{"compound": "NaLiH6PtO6", "space_group": "P3", "method": "rVV10", "enthalpy of formation [eV per atom]": -1.21}
{"compound": "Au5Ag", "space_group": "P4/mmm", "method": "SOGGA", "enthalpy of formation [eV per atom]": -0.03}
{"compound": "Au5Al", "space_group": "P-62m", "method": "PET-OMat-S (machine-learned potential)", "enthalpy of formation [eV per atom]": -0.16}
{"compound": "GeAsSe", "space_group": "Pnna", "method": "rVV10", "enthalpy of formation [eV per atom]": -0.15}
{"compound": "Y3GaO6", "space_group": "R3", "method": "r2SCAN", "enthalpy of formation [eV per atom]": -3.38}
{"compound": "NTe2O", "space_group": "P-1", "method": "rVV10", "enthalpy of formation [eV per atom]": 0.11}
{"compound": "BaAg2VS4", "space_group": "I222", "method": "MACE-MPA-0 (machine-learned potential)", "enthalpy of formation [eV per atom]": -0.87}
{"compound": "Cd3Mg2SeTe4", "space_group": "R3m", "method": "r2SCAN", "enthalpy of formation [eV per atom]": -0.79}
{"compound": "CuSnBiTe", "space_group": "R3m", "method": "PBEsol", "enthalpy of formation [eV per atom]": 0.03}
{"compound": "Nb2VZn", "space_group": "P4/mmm", "method": "RPA@r2SCAN", "enthalpy of formation [eV per atom]": 0.00}
{"compound": "KNaAl2Si2", "space_group": "P4mm", "method": "MACE-MPA-0 (machine-learned potential)", "enthalpy of formation [eV per atom]": -0.07}
{"compound": "ZnSbI", "space_group": "Cmcm", "method": "rVV10", "enthalpy of formation [eV per atom]": -0.46}
{"compound": "Sr3BaS4", "space_group": "Pm-3m", "method": "r2SCAN", "enthalpy of formation [eV per atom]": -2.45}
{"compound": "YAsO2S", "space_group": "P3m1", "method": "r2SCAN", "enthalpy of formation [eV per atom]": -1.97}
{"compound": "TaWN", "space_group": "P31m", "method": "PBEsol+SOC", "remark": "doubtful: it includes the strain energy of another functional's geometry", "enthalpy of formation [eV per atom]": -0.61}
{"compound": "CdZn2STe2", "space_group": "I-4m2", "method": "MACE-MPA-0 (machine-learned potential)", "enthalpy of formation [eV per atom]": -0.52}
{"compound": "TeSe2", "space_group": "Cmmm", "method": "MS-PBEl", "remark": "doubtful: it includes the strain energy of another functional's geometry", "enthalpy of formation [eV per atom]": 0.10}
{"compound": "SrMg2As2", "space_group": "I4/mmm", "method": "HSE06", "enthalpy of formation [eV per atom]": -0.98}
{"compound": "lithium aluminum diselenide", "space_group": "P-3m1", "method": "HSE06", "remark": "doubtful: it includes the strain energy of another functional's geometry", "enthalpy of formation [eV per atom]": -1.16}
{"compound": "Y4ZrCu", "space_group": "P4/mmm", "method": "HSE06", "remark": "doubtful: it includes the strain energy of another functional's geometry", "enthalpy of formation [eV per atom]": -0.02}
{"compound": "BaLaNb2O6", "space_group": "P4/mmm", "method": "PBEsol", "enthalpy of formation [eV per atom]": -2.91}
{"compound": "langasite-type Ca3Ga3Si2NbO14", "method": "r2SCAN+D3(BJ)", "remark": "doubtful: it includes the strain energy of another functional's geometry", "enthalpy of formation [eV per atom]": -2.91}
{"compound": "LaAlCN2O2", "space_group": "P3m1", "method": "r2SCAN+rVV10", "enthalpy of formation [eV per atom]": -1.70}
{"compound": "Mo2RuNi", "space_group": "I4/mmm", "method": "BLYP", "enthalpy of formation [eV per atom]": -0.02}
{"compound": "Sc4As3Se", "space_group": "Pm-3m", "method": "PBEsol", "enthalpy of formation [eV per atom]": -1.52}
{"compound": "Sn2PtSSe5", "space_group": "P3m1", "method": "r2SCAN+rVV10", "enthalpy of formation [eV per atom]": -0.43}
{"compound": "MoPt2S6", "space_group": "C2/m", "method": "optB88-vdW", "remark": "doubtful: it includes the strain energy of another functional's geometry", "enthalpy of formation [eV per atom]": -0.48}
{"compound": "Sr4SeS3", "space_group": "Cmmm", "method": "r2SCAN", "enthalpy of formation [eV per atom]": -2.45}
{"compound": "Rh2AgIn3", "space_group": "P4/mmm", "method": "PBEsol", "enthalpy of formation [eV per atom]": -0.27}
{"compound": "Nb2Ti3Ir", "space_group": "R-3m", "method": "HSE06", "enthalpy of formation [eV per atom]": -0.42}
{"compound": "Mg4Cu3In", "space_group": "P4/mmm", "method": "LDA", "remark": "doubtful: it includes the strain energy of another functional's geometry", "enthalpy of formation [eV per atom]": -0.05}
{"compound": "Be2SnZn2Te5", "space_group": "Imm2", "method": "HSE06", "enthalpy of formation [eV per atom]": -0.40}